1. InB3N3As (P3m1, No. 156): WC calculated electronic band gap 0.00 eV
2. YZn2Ge (Amm2): PET-OMat-S (machine-learned potential) (remark: without LO-TO splitting) highest Γ-point phonon frequency 216 cm^-1
3. Bi3GaMn2 (P-4m2, No. 115): PET-OMat-S (machine-learned potential) formation enthalpy 0.24 eV/atom
4. CrNi2S4 (I-42m, No. 121): r²SCAN+rVV10 formation enthalpy -0.57 eV/atom
5. ordered Mo0.5W0.5NbS2Se2 (Pmm2, No. 25): DFT (LDA) (remark: doubtful: it includes the strain energy of another functional's geometry) mixing energy relative to MoNbS2Se2 and WNbS2Se2 in the P-6m2 structure 0.060 meV per atom
6. Hg2MgSSe2 (Cmc21, No. 36): DFT-PBEsol formation enthalpy -0.56 eV/atom
7. MgCN2 (R-3m), +1.5% shear strain between [11-20] and [1-100]: QSGW calculated electronic band gap 7.12 eV
8. Ni2ZrGe (P63/mmc, No. 194): DFT-PBEsol bulk resistivity at room temperature 32.0 μΩ-cm